Relaxed structures from a DFT study of atomic H adsorbed on Al/Ni-terminated NiAl(110) precovered with 6.4 NH per nm²

They can include metastable forms and reference structures, such as a clean host or a free molecule. Learned potentials proposed many of the starting structures, and made any amorphous part.

A slab (Al32H7N6Ni32), relaxed in rev-vdW-DF2 with the first 32 atoms held:
77
Lattice="9.9787 0 0 -3.3262 9.408 0 0 0 22.5" pbc="T T F"
Ni 0 0 6
Al 2.495 0 6
Ni 4.989 0 6
Al 7.484 0 6
Al -0.832 2.352 6
Ni 1.663 2.352 6
Al 4.158 2.352 6
Ni 6.652 2.352 6
Ni -1.663 4.704 6
Al 0.832 4.704 6
Ni 3.326 4.704 6
Al 5.821 4.704 6
Al -2.495 7.056 6
Ni 0 7.056 6
Al 2.495 7.056 6
Ni 4.989 7.056 6
Al 0.832 1.176 8.037
Ni 3.326 1.176 8.037
Al 5.821 1.176 8.037
Ni 8.316 1.176 8.037
Ni 0 3.528 8.037
Al 2.495 3.528 8.037
Ni 4.989 3.528 8.037
Al 7.484 3.528 8.037
Al -0.832 5.88 8.037
Ni 1.663 5.88 8.037
Al 4.158 5.88 8.037
Ni 6.653 5.88 8.037
Ni -1.663 8.232 8.037
Al 0.832 8.232 8.037
Ni 3.326 8.232 8.037
Al 5.821 8.232 8.037
Al 2.51 0 9.945
Al 4.162 2.332 10.028
Al 9.144 2.344 10.014
Al 0.853 4.706 10.016
Al 2.517 7.043 10.029
Al -2.467 7.06 10.047
Al 4.173 9.381 10.033
Ni 0.023 0.02 10.105
Ni 1.698 2.342 10.105
Ni 6.622 2.305 10.117
Ni -1.624 4.701 10.134
Ni 3.319 4.7 10.111
Al 5.838 4.68 10.076
Ni 4.997 7.015 10.105
Ni 0.033 7.106 10.101
Ni 1.684 9.373 10.084
Ni 3.338 1.043 11.858
Ni 8.451 1.065 11.928
Ni 5.041 3.353 11.941
Ni -0.035 3.56 11.889
Ni 1.787 5.802 11.898
Ni 3.45 8.115 11.914
Ni -1.548 8.354 11.911
Ni 6.832 5.834 11.982
Al 7.531 3.531 12.211
Al -0.805 5.849 12.22
Al 5.93 8.222 12.195
Al 0.856 1.151 12.252
Al 5.914 1.146 12.429
Al 2.494 3.414 12.368
Al 4.263 5.81 12.409
Al 0.881 8.133 12.455
H -0.728 9.356 12.964
N 7.362 2.02 13.287
N 1.039 2.684 13.311
N 3.892 4.205 13.308
N 0.557 6.489 13.299
N 5.659 6.729 13.301
N 2.317 8.939 13.304
H 7.615 1.908 14.273
H 0.775 2.827 14.289
H 4.121 3.999 14.285
H 0.788 6.241 14.264
H 5.902 6.652 14.292
H 2.621 8.73 14.259

A slab (Al32H7N6Ni32), relaxed in rev-vdW-DF2 with the first 32 atoms held:
77
Lattice="9.9787 0 0 -3.3262 9.408 0 0 0 22.5" pbc="T T F"
Ni 0 0 6
Al 2.495 0 6
Ni 4.989 0 6
Al 7.484 0 6
Al -0.832 2.352 6
Ni 1.663 2.352 6
Al 4.158 2.352 6
Ni 6.652 2.352 6
Ni -1.663 4.704 6
Al 0.832 4.704 6
Ni 3.326 4.704 6
Al 5.821 4.704 6
Al -2.495 7.056 6
Ni 0 7.056 6
Al 2.495 7.056 6
Ni 4.989 7.056 6
Al 0.832 1.176 8.037
Ni 3.326 1.176 8.037
Al 5.821 1.176 8.037
Ni 8.316 1.176 8.037
Ni 0 3.528 8.037
Al 2.495 3.528 8.037
Ni 4.989 3.528 8.037
Al 7.484 3.528 8.037
Al -0.832 5.88 8.037
Ni 1.663 5.88 8.037
Al 4.158 5.88 8.037
Ni 6.653 5.88 8.037
Ni -1.663 8.232 8.037
Al 0.832 8.232 8.037
Ni 3.326 8.232 8.037
Al 5.821 8.232 8.037
Al -0.848 9.397 9.926
Al 0.864 4.701 9.993
Al 2.51 7.024 10.035
Al -2.479 7.091 10.016
Al 4.155 9.405 10.049
Ni -0.011 0.058 10.149
Ni 1.675 2.327 10.111
Al 4.175 2.331 10.12
Ni 6.645 2.32 10.085
Al 9.143 2.356 10.062
Ni -1.584 4.738 10.068
Ni 3.312 4.66 10.119
Al 5.829 4.68 10.054
Ni 0.02 7.081 10.091
Ni 5.003 7.065 10.096
Ni 1.649 9.347 10.105
Ni 3.217 0.962 11.872
Ni -0.014 3.646 11.911
Ni 1.738 5.764 11.896
Ni 6.717 5.945 11.916
Ni 3.457 8.095 11.935
Ni -1.587 8.31 11.875
Ni 8.216 1.212 11.99
Ni 5.155 3.481 12.057
Al 7.593 3.658 12.12
Al 4.238 5.856 12.214
Al 5.711 1.071 12.275
Al -0.904 5.927 12.26
Al 5.889 8.168 12.273
Al 2.617 3.421 12.356
Al 0.772 1.174 12.466
Al 0.857 8.112 12.477
H -0.819 9.346 12.995
N 6.808 2.326 13.155
N 9.348 0.283 13.338
N 1.12 2.816 13.297
N 3.901 4.393 13.327
N 0.542 6.458 13.297
N 2.311 8.927 13.305
H 6.882 2.301 14.18
H 9.048 0.412 14.308
H 0.903 3.028 14.275
H 4.113 4.297 14.324
H 0.782 6.19 14.254
H 2.581 8.805 14.284

A slab (Al32H7N6Ni32), relaxed in rev-vdW-DF2 with the first 32 atoms held:
77
Lattice="9.9787 0 0 -3.3262 9.408 0 0 0 22.5" pbc="T T F"
Ni 0 0 6
Al 2.495 0 6
Ni 4.989 0 6
Al 7.484 0 6
Al -0.832 2.352 6
Ni 1.663 2.352 6
Al 4.158 2.352 6
Ni 6.652 2.352 6
Ni -1.663 4.704 6
Al 0.832 4.704 6
Ni 3.326 4.704 6
Al 5.821 4.704 6
Al -2.495 7.056 6
Ni 0 7.056 6
Al 2.495 7.056 6
Ni 4.989 7.056 6
Al 0.832 1.176 8.037
Ni 3.326 1.176 8.037
Al 5.821 1.176 8.037
Ni 8.316 1.176 8.037
Ni 0 3.528 8.037
Al 2.495 3.528 8.037
Ni 4.989 3.528 8.037
Al 7.484 3.528 8.037
Al -0.832 5.88 8.037
Ni 1.663 5.88 8.037
Al 4.158 5.88 8.037
Ni 6.653 5.88 8.037
Ni -1.663 8.232 8.037
Al 0.832 8.232 8.037
Ni 3.326 8.232 8.037
Al 5.821 8.232 8.037
Al 4.161 2.363 9.934
Al -0.816 2.338 10.045
Al 5.825 4.665 10.018
Al -2.478 7.036 10.032
Al 2.506 7.064 9.999
Al 4.177 9.39 10.031
Ni 0.016 0.013 10.103
Al 2.509 0.024 10.079
Ni 5.038 0.036 10.099
Ni 6.65 2.318 10.083
Ni 8.316 4.628 10.127
Al 0.824 4.698 10.06
Ni 3.321 4.685 10.095
Ni 4.973 7.033 10.085
Ni 0.032 7.075 10.126
Ni 1.666 2.393 10.165
Ni 8.414 1.084 11.897
Ni 3.501 1.317 11.867
Ni 4.956 3.43 11.882
Ni 6.595 5.811 11.886
Ni 1.642 5.983 11.898
Ni 3.455 8.106 11.931
Ni -0.027 3.499 12.001
Ni -1.57 8.115 11.981
Al -0.783 5.904 12.183
Al 5.841 8.145 12.208
Al 0.808 8.259 12.216
Al 0.938 1.071 12.334
Al 4.25 5.808 12.267
Al 5.865 1.064 12.459
Al 2.513 3.568 12.457
Al 7.418 3.566 12.453
H 4.233 2.359 12.98
N 7.299 1.9 13.281
N 1.173 2.615 13.333
N -1.19 4.512 13.323
N 2.797 5.228 13.299
N 2.214 8.822 13.304
N -2.817 8.91 13.3
H 7.617 1.7 14.234
H 0.885 2.745 14.308
H -0.913 4.396 14.303
H 2.6 5.455 14.277
H 2.398 8.594 14.283
H -2.649 8.745 14.296

A slab (Al32H7N6Ni32), relaxed in rev-vdW-DF2 with the first 32 atoms held:
77
Lattice="9.9787 0 0 -3.3262 9.408 0 0 0 22.5" pbc="T T F"
Ni 0 0 6
Al 2.495 0 6
Ni 4.989 0 6
Al 7.484 0 6
Al -0.832 2.352 6
Ni 1.663 2.352 6
Al 4.158 2.352 6
Ni 6.652 2.352 6
Ni -1.663 4.704 6
Al 0.832 4.704 6
Ni 3.326 4.704 6
Al 5.821 4.704 6
Al -2.495 7.056 6
Ni 0 7.056 6
Al 2.495 7.056 6
Ni 4.989 7.056 6
Al 0.832 1.176 8.037
Ni 3.326 1.176 8.037
Al 5.821 1.176 8.037
Ni 8.316 1.176 8.037
Ni 0 3.528 8.037
Al 2.495 3.528 8.037
Ni 4.989 3.528 8.037
Al 7.484 3.528 8.037
Al -0.832 5.88 8.037
Ni 1.663 5.88 8.037
Al 4.158 5.88 8.037
Ni 6.653 5.88 8.037
Ni -1.663 8.232 8.037
Al 0.832 8.232 8.037
Ni 3.326 8.232 8.037
Al 5.821 8.232 8.037
Al -0.817 2.348 10.024
Al 4.161 2.337 9.992
Al 0.839 4.683 10.026
Al 5.826 4.687 9.979
Al -2.482 7.043 10.033
Al 2.506 7.053 10.009
Al 4.196 9.402 10.04
Ni 0.051 0.022 10.107
Ni 5.029 0.035 10.112
Ni 6.691 2.324 10.074
Ni 1.66 2.353 10.109
Ni 3.347 4.665 10.098
Ni 8.271 4.678 10.119
Ni 0.029 7.015 10.141
Ni 4.979 7.034 10.092
Al -0.799 9.392 10.074
Ni 5.08 3.453 11.811
Ni 8.47 1.129 11.917
Ni 3.525 1.176 11.932
Ni 0.122 3.422 11.904
Ni 6.646 5.76 11.919
Ni 1.666 5.895 11.9
Ni 3.491 8.106 11.915
Ni -1.545 8.074 11.977
Al -0.755 5.865 12.247
Al 5.883 8.147 12.18
Al 0.859 8.178 12.22
Al 4.289 5.813 12.251
Al 0.948 1.099 12.407
Al 5.904 1.07 12.424
Al 2.605 3.562 12.362
Al 7.575 3.559 12.474
N 7.294 1.924 13.307
N 2.343 1.979 13.303
N -0.912 4.354 13.307
N 2.886 5.168 13.307
H 5.938 5.966 13.292
N 2.249 8.824 13.284
N -2.789 8.892 13.295
H 7.599 1.716 14.264
H 2.611 1.829 14.281
H -0.606 4.208 14.272
H 2.693 5.363 14.292
H 2.45 8.615 14.265
H -2.639 8.684 14.286

A slab (Al32H7N6Ni32), relaxed in rev-vdW-DF2 with the first 32 atoms held:
77
Lattice="9.9787 0 0 -3.3262 9.408 0 0 0 22.5" pbc="T T F"
Ni 0 0 6
Al 2.495 0 6
Ni 4.989 0 6
Al 7.484 0 6
Al -0.832 2.352 6
Ni 1.663 2.352 6
Al 4.158 2.352 6
Ni 6.652 2.352 6
Ni -1.663 4.704 6
Al 0.832 4.704 6
Ni 3.326 4.704 6
Al 5.821 4.704 6
Al -2.495 7.056 6
Ni 0 7.056 6
Al 2.495 7.056 6
Ni 4.989 7.056 6
Al 0.832 1.176 8.037
Ni 3.326 1.176 8.037
Al 5.821 1.176 8.037
Ni 8.316 1.176 8.037
Ni 0 3.528 8.037
Al 2.495 3.528 8.037
Ni 4.989 3.528 8.037
Al 7.484 3.528 8.037
Al -0.832 5.88 8.037
Ni 1.663 5.88 8.037
Al 4.158 5.88 8.037
Ni 6.653 5.88 8.037
Ni -1.663 8.232 8.037
Al 0.832 8.232 8.037
Ni 3.326 8.232 8.037
Al 5.821 8.232 8.037
Al 2.523 0.016 9.958
Al 4.177 2.34 10.03
Al 5.815 4.648 10.006
Al 0.825 4.718 9.972
Al -2.471 7.061 10.044
Al 2.51 7.053 10.05
Al 4.174 9.377 10.015
Ni 0.028 0.008 10.131
Ni 6.643 2.294 10.135
Al -0.828 2.354 10.059
Ni 1.696 2.373 10.091
Ni 3.268 4.695 10.08
Ni 5.033 7.02 10.134
Ni -0.014 7.107 10.135
Ni 1.708 9.356 10.13
Ni -1.615 4.741 10.159
Ni 8.45 0.977 11.944
Ni 3.366 1.114 11.875
Ni -0.04 3.699 11.906
Ni 1.689 5.771 11.865
Ni 5.081 3.408 11.966
Ni 6.525 5.604 12.005
Ni 3.549 8.116 11.976
Ni -1.496 8.546 12.011
Al 0.827 1.284 12.229
Al 7.572 3.456 12.231
Al 4.112 5.824 12.196
Al 5.975 8.115 12.194
Al -1.049 6.009 12.31
Al 2.549 3.456 12.391
Al 5.892 1.13 12.458
Al 0.894 8.132 12.463
H 2.687 0.064 13.049
N 7.421 7.107 13.032
N 7.378 1.949 13.305
N 1.044 2.8 13.31
N 3.938 4.33 13.315
N 0.49 6.465 13.258
N 2.342 8.9 13.329
H 7.439 7.128 14.06
H 0.753 6.181 14.206
H 7.63 1.815 14.287
H 0.785 2.936 14.29
H 4.201 4.21 14.296
H 2.608 8.729 14.303

A slab (Al32H6N6Ni32), relaxed in rev-vdW-DF2 with the first 32 atoms held:
76
Lattice="9.9787 0 0 -3.3262 9.408 0 0 0 22.5" pbc="T T F"
Ni 0 0 6
Al 2.495 0 6
Ni 4.989 0 6
Al 7.484 0 6
Al -0.832 2.352 6
Ni 1.663 2.352 6
Al 4.158 2.352 6
Ni 6.652 2.352 6
Ni -1.663 4.704 6
Al 0.832 4.704 6
Ni 3.326 4.704 6
Al 5.821 4.704 6
Al -2.495 7.056 6
Ni 0 7.056 6
Al 2.495 7.056 6
Ni 4.989 7.056 6
Al 0.832 1.176 8.037
Ni 3.326 1.176 8.037
Al 5.821 1.176 8.037
Ni 8.316 1.176 8.037
Ni 0 3.528 8.037
Al 2.495 3.528 8.037
Ni 4.989 3.528 8.037
Al 7.484 3.528 8.037
Al -0.832 5.88 8.037
Ni 1.663 5.88 8.037
Al 4.158 5.88 8.037
Ni 6.653 5.88 8.037
Ni -1.663 8.232 8.037
Al 0.832 8.232 8.037
Ni 3.326 8.232 8.037
Al 5.821 8.232 8.037
Al 4.16 2.344 10.008
Al 9.149 2.335 10.008
Al 0.858 4.7 10.032
Al -2.474 7.044 10.023
Al 2.513 7.052 10.024
Al -0.812 9.403 9.977
Al 4.178 9.385 10.05
Ni 0.011 0.013 10.078
Ni 1.694 2.343 10.09
Ni 6.621 2.307 10.113
Ni -1.617 4.686 10.132
Ni 3.323 4.712 10.111
Al 5.843 4.682 10.078
Ni 4.996 7.015 10.109
Ni 0.03 7.084 10.082
Ni 1.7 9.383 10.076
Ni 3.383 1.075 11.838
Ni 8.499 1.073 11.939
Ni 5.044 3.341 11.932
Ni -0.027 3.511 11.897
Ni 1.795 5.834 11.903
Ni 3.439 8.106 11.92
Ni -1.564 8.272 11.873
Ni 6.855 5.843 11.977
Al 7.534 3.534 12.213
Al -0.777 5.817 12.223
Al 5.943 8.225 12.208
Al 0.949 1.078 12.29
Al 2.496 3.431 12.345
Al 5.94 1.138 12.428
Al 4.276 5.807 12.409
Al 0.82 8.191 12.507
N 7.388 2.013 13.282
N 1.072 2.655 13.304
N 3.899 4.199 13.298
N 0.557 6.509 13.307
N 5.671 6.722 13.299
N 2.317 8.942 13.313
H 7.637 1.909 14.269
H 0.835 2.791 14.289
H 4.122 3.985 14.275
H 0.792 6.259 14.27
H 5.914 6.641 14.29
H 2.631 8.731 14.266
